First-principles data

Compound & Case & Theory & Remark & Result \\
\hline
gaseous WO2(OEt)2 & name: diethoxodioxotungsten & ωB97M-V//ωB97X-D3(BJ) & not checked against measurements & IE_v 10.46 eV; IE_ad 9.84 eV; EA (adiabatic) 0.97 eV; anion vertical detachment energy 2.24 eV \\
silicon (100) surface, 2×1 dimer reconstruction, with one hydrogen atom on each dimer atom & reaction Si-H* + Ru(C6H6)(chd) → Si-Ru(chd)(C6H6·H)* (Ru(C6H6)(chd) = (benzene)(1,3-cyclohexadiene)ruthenium), cell footprint 1.18 nm² & HSE06-D3(BJ)//r2SCAN+rVV10 & r2SCAN+rVV10 missed its lab check on barriers; a higher saddle may lie on the way; a lower path may exist; an unconfirmed saddle & ΔE‡ (from the adsorbed state) 0.83 eV; transition-state energy referenced to the reactants at infinite separation 0.13 eV \\
Si-N bond-breaking reaction in wet etching of silicon nitride by aqueous F⁻ (cluster model SiF$_{3}$-NHSiH$_{3}$) & 3 extra explicit H2O, [etchant] = 1 M, associative pathway & DLPNO-CCSD(T)/CBS//B3LYP-D4 plus ωB97M-V/SMD solvation & this method missed its lab check & Gibbs free energy change at 25 °C on going from the separated reactants to transition state 4 (breaking of the Si-N bond) -29.5 kJ/mol; relative free energy of the product complex (PC) at 25 °C, with the sum of the isolated reactants set to zero -47.8 kJ/mol \\
antipolar o-Hf$_{0.5}$Zr$_{0.5}$O$_{2}$ (Pbca) with 18.8% Y cation substitution compensated by 4.69% vacancies on the O sublattice & no applied stress, one SQS realization with cell contents Hf$_{13}$Zr$_{13}$Y$_{6}$O$_{61}$ & r2SCAN meta-GGA & the antipolar phase is strongly distorted; a more distorted form of the stress-free antipolar phase is lower & pseudocubic lattice parameter, shortest axis 5.111 angstrom; intermediate pseudocubic lattice constant 5.158 angstrom; longest edge of the pseudocubic cell 5.231 angstrom \\
clean (0001) surface of ruthenium & N atom (bonded to 2 H and C, and to Ru of the surface) of intact adsorbed tBuNH2, at a coverage of 0.99/nm² & RPBE ΔSCF on r2SCAN+rVV10 geometries & its lab check passed, but had no case like this & E$_{B}$(N 1s) (E$_{F}$ = 0, calibrated to one experimental line) 399.55 eV \\
amorphous Ta$_{2}$O$_{5}$ surface with an OH density of 4.7 nm⁻² & reaction [C4H12NSi]* + Ru(tmm)(CO)3 → [C4H12NSi]Ru(tmm)(CO)2* + CO (Ru(tmm)(CO)3 = tricarbonyl(trimethylenemethane)ruthenium) at a full inhibitor layer of bis(dimethylamino)dimethylsilane (bound by SiMe2(NMe2)2 + H* → SiC4H12N* + C2H7N; 3.1 per nm²), less one molecule per cell,, lateral cell area 1.27 nm², under 10 Pa of gas & transition-state theory on HSE06-D3(BJ)//r2SCAN+rVV10 & not checked against measurements; an unconfirmed saddle; one patch of a glass that a learned potential made; the slab has a lower form; with estimated vibrations & log10 of the net rate per site in s⁻¹ at 150 °C, ignoring competing reactions -19.1; log10 of the net rate per site in s⁻¹ at 250 °C, ignoring competing reactions -15.6; log10 of the net rate per site in s⁻¹ at 350 °C, ignoring competing reactions -13.2 \\
β-Si$_{3}$N$_{4}$(0001) with 6.0 OH/nm² and 6.0 NH/nm² & reaction EtOH → OEt* + H* (by O-H scission, opening one of the surface's Si-N bonds; EtOH = ethanol), lateral cell area 1.50 nm², under 10 Pa of gas & transition-state theory on HSE06-D3(BJ)//r2SCAN+rVV10 & r2SCAN+rVV10 missed its lab check on sticking probabilities; the slab has a lower form; with estimated vibrations & log10 of the rate constant from the adsorbed state in s⁻¹ at 250 °C -9.3 \\
single gas-phase pair of neutral Sc and Ti atoms & energetically lowest electronic state obtained & scalar-relativistic r2SCAN & - & energy of the highest occupied orbital at an internuclear distance of 1.1 Å -3.14 eV; energy of the highest occupied orbital at an internuclear distance of 1.2 Å -2.74 eV; energy of the highest occupied orbital at an internuclear distance of 1.3 Å -2.85 eV; energy of the highest occupied orbital at an internuclear distance of 1.4 Å -2.58 eV; energy of the highest occupied orbital at an internuclear distance of 1.5 Å -2.34 eV; energy of the highest occupied orbital at an internuclear distance of 1.6 Å -2.25 eV \\
electron-impact fragmentation of IrO$_{2}$H$_{2}$ gas into the cation Ir(O)H$_{2}$⁺ and the atomic anion O⁻ & - & B2GP-PLYP-D3(BJ)//ωB97X-D3(BJ) & not checked against measurements & thermochemical threshold E$_{th}$(0 K) 12.79 eV \\
α-cristobalite SiO2(101) with 4.9 single silanols per nm² & band of the bend of OH bonded to Si (the lower in wavenumber of 2 such; one mode per cell) at the reacting site before the step O-H* + Hf(OMe)4 → O-Hf(OMe)3* + MeOH, 1.6 nm² cell & rev-vdW-DF2 & such values missed their lab check in r2SCAN+rVV10 & harmonic vibrational wavenumber ν̃ 911 cm^-1 \\
gas-phase dissociative ionization e⁻ + TaF5(OMe2) → TaF4(OMe2)⁺ + F + 2 e⁻ & - & ωB97M-V//ωB97X-D3(BJ) & not checked against measurements & thermochemical threshold E$_{th}$(0 K) 12.57 eV \\
amorphous gallium-zinc oxide (5:1 Ga:Zn) & Ga atom (neighbours O at 1.81, 1.85, 1.91 and 1.98 Å; nearest metal Zn at 2.95 Å; 2.09 Å from the defect) at an O vacancy (charge +1; the missing O was bonded to 2 Ga and 1 Zn; nearest metals Ga at 1.8 Å, Ga at 2.1 Å, Zn at 2.4 Å, Ga at 2.8 Å and Ga at 3.2 Å) & HSE06 on r2SCAN geometries & not checked against measurements; a learned potential made the glass; this method's Ga and In couplings were 30 to 70% too small in two measured radicals; the isotropic part lacks core polarization; this form is never the stable one in HSE06 & A$_{iso}$(⁶⁹Ga) 149 MHz; smallest-magnitude principal component of the ⁶⁹Ga HFC tensor 143 MHz; ⁶⁹Ga hyperfine principal value (intermediate in magnitude) 143 MHz; largest-magnitude principal component of the gallium-69 hyperfine interaction 161 MHz \\
S-for-Ni substitution at the fluorite NiSi$_{2}$ Σ3 (111)[1$\bar{1}$0] STGB & ground-state solute position, one solute per 0.88 nm² of boundary & r2SCAN meta-GGA & - & r$_{min}$(S–Ni) measured from the solute 2.28 angstrom; r$_{min}$(S–Si) measured from the solute 2.42 angstrom; q$_{Bader}$ of the S solute -1.02 e; sulfur solute atomic volume from Voronoi analysis 17.4 Å3 \\
free-standing wurtzite (P6_3mc) GaN(11$\bar{2}$0) slab with 8 cation layers & without adsorbed species & r2SCAN+rVV10 & not checked against measurements & layer-averaged cation Bader charge (cation layer 1 from the surface, mean of top and bottom) 1.52 e; layer-averaged cation Bader charge (cation layer 2 from the surface, mean of top and bottom) 1.62 e; layer-averaged cation Bader charge (cation layer 3 from the surface, mean of top and bottom) 1.61 e; layer-averaged cation Bader charge (cation layer 4 from the surface, mean of top and bottom) 1.62 e \\
bare molybdenum(110) & inhibitor layer of hexafluoroacetylacetone (enol) (bound by Hhfac → C5HO2F6* + ½ H2), cell footprint 1.54 nm² & rev-vdW-DF2//r2SCAN+rVV10 & r2SCAN+rVV10 missed its lab check on layers' densities and losses & saturation coverage θ$_{sat}$ (filled until no sites remain or further molecules gain over 2.0 eV less than the first) 2.6 molecules per nm² \\
the reaction cyclo[CCHCH2CHCHCHCHCH]* → cyclo[CCCH2CHCHCHCHCH]* + H* on Si-terminated IrSi(011) (axes b < a < c) & - & rev-vdW-DF2 & not checked against measurements & ΔE$_{rxn}$ (species adsorbed separately) 0.11 eV \\